DFT results

Calculations on ordered AlP$_{0.4}$Sb$_{0.6}$ in R3m with PET-OMat-S+D3(BJ) (machine-learned potential) yield a B$_0$ of 62 GPa.
With v2-sregTM, we obtain for AgYSi(010) surface in Pnma (8.3 Å film) a D(E) averaged from about 0.2 eV below to about 0.2 eV above E$_F$ of 0.320 states/eV per atom.
Calculations on Te-site As in CdCu$_2$GeSe$_2$Te$_2$ in Fmm2 (1 in 8) with r²SCAN+SOC (remark: doubtful: it includes the strain energy of another functional's geometry) yield an energy of substitution of 0.56 eV.
Calculations on Sn substituting for Ga (site 2 of 2) in Rh4CuZnGa2 in P4/mmm (1 in 8) with r²SCAN yield a cell length a of 4.229 angstrom, a unit-cell edge length c of 5.991 angstrom, an average distance from the dopant site to its 8 nearest neighbors of 2.639 angstrom and a volume change per atom of 1.474 %.
With PBEsol, we obtain for the (001) surface of Mg2C3 in Pnnm (3.7 Å film) an IP of 3.95 eV.
With LDA, we obtain for TiCuGe(001) surface in I4/mmm (13.0 Å film) a D(E) averaged from about 0.2 eV below to about 0.2 eV above E$_F$ of 0.514 states/eV per atom.
With PET-OMAD-S (machine-learned potential), we obtain for a neutral H interstitial in ScRhIn5 in P4/mmm (28-atom cell, from the pure elements) an E$_f$ of 0.45 eV.
With HSE06, we obtain for Ra$_2$GeO$_4$(001) surface in I4/mmm (13.3 Å film) an IP of 3.56 eV.
Calculations on a (100)-oriented film of Ta$_2$Zr$_3$C$_5$ (about 14 Å thick ({211} on the underlying cubic axes), with Cr for the outermost Ta) with PBEsol yield a D(E) averaged from about 0.2 eV below to about 0.2 eV above E$_F$ of 0.380 states/eV per atom, a DOS spin polarization near E$_F$ of 0.49 % and a largest atomic spin magnetic moment of 1.543 Bohr magnetons.
With PET-OMat-S (machine-learned potential), we obtain for Mg2FeGa3 in Cmcm a volume per atom of 16.2 Å³/atom.
Calculations on NbTa$_2$Hf$_3$C$_6$ in Pmm2 with PBEsol yield a D(E) averaged from about 0.4 eV below to about 0.4 eV above E$_F$ of 0.260 states/eV per atom.
With PBEsol, we obtain for TiMn2Cd in P4/mmm (remark: doubtful) a D(E) averaged from about 0.4 eV below to about 0.4 eV above E$_F$ of 0.790 states/eV per atom, a DOS spin polarization near E$_F$ of -73.16 % and a largest atomic spin magnetic moment of 2.489 Bohr magnetons.
With PBEsol, we obtain for CdPb$_3$S$_2$Se$_2$ in R$\bar{3}$m (remark: without LO-TO splitting) a maximum zone-center phonon frequency (no LO-TO splitting) of 230 cm⁻¹.
Calculations on PdCoTi$_2$ in P4/mmm with PBEsol+DMFT yield a highest long-lived on-site d-electron moment in the paramagnetic (PM) phase of 0.395 Bohr magnetons, a largest unscreened (instantaneous) d-shell local moment of 1.651 Bohr magnetons and a m*/m$_{band}$ of 1.400.
Calculations on Ni$_5$Mn(100) surface in Cmmm (5.2 Å film) with MEAM (force field) yield a surface energy σ of 1.91 J/m².
With MACE-MPA-0 (machine-learned potential), we obtain for a neutral vacant Pt site (next to 7 Ni and 5 Pt) in Ni$_5$Pt$_7$ in P2/m (24-atom cell, Pt-rich) an E$_f$ of 1.49 eV.
Calculations on NbAlCN(11$\bar{2}$0) surface in P3m1 (9.7 Å film) with PBEsol yield a D(E) averaged from about 0.2 eV below to about 0.2 eV above E$_F$ of 0.350 states/eV per atom.
With SevenNet-l3i5 (machine-learned potential), we obtain for Al$_2$Si$_2$S$_3$O$_3$ in P1 a Debye temperature Θ$_D$ from the average sound velocity of 504.9 K.
With SCAN0, we obtain for a neutral vacant Fr site in PbFrF$_3$ in R3c (30-atom cell) (remark: doubtful) a M$_{tot}$ per cell of 0.500 Bohr magnetons and a largest atomic spin magnetic moment of 0.098 Bohr magnetons.
Calculations on the (11-20) surface of Ca2Cu2AsSb in P-6m2 (8.6 Å film) with HSE06 (remark: doubtful: it includes the strain energy of another functional's geometry) yield a surface energy σ of 0.88 J/m².
Calculations on InB$_4$Sb$_5$ in Cm with optB88-vdW yield a D(E) averaged from about 0.4 eV below to about 0.4 eV above E$_F$ of 0.093 states/eV per atom.
With GW (G₀W₀@PBE), we obtain for Sc$_2$C$_3$N$_6$ in C2/m a calculated width of the largest electronic gap close to E$_F$ of 3.202 eV and a calculated occupied-unoccupied gap of 3.202 eV.
Calculations on Al$_5$InAs$_2$Sb$_4$ in P3m1 with LDA yield a calculated occupied-unoccupied gap of 0.000 eV.
With GAM, we obtain for YPd6Cu6 in C2/m a D(E) averaged from about 0.4 eV below to about 0.4 eV above E$_F$ of 0.310 states/eV per atom.